SiH3CH3* → CH3* + SiH3* step on Si-terminated tetragonal-phase WSi2(112) at an O pre-coverage of 12.9 nm⁻², lateral cell area: 1.24 nm²; harmonic transition-state theory on rev-vdW-DF2 (remark: this method missed its lab check on clean surfaces' barriers; the surface itself rearranges; the layer rearranges into a higher form than its reference, and a lower one may exist; may include a further rebuilding of the surface); lg(k_fwd/s⁻¹) at 200 °C -25.2; lg(k_fwd/s⁻¹) at 300 °C -18.7; lg(k_fwd/s⁻¹) at 400 °C -14.2; log10 of the reverse rate constant in s⁻¹ at 300 °C, per site at unit coverages -17.2; log10 of the unblocked reaction probability per gas-surface encounter at 300 °C (no blocking by the layer) -29.8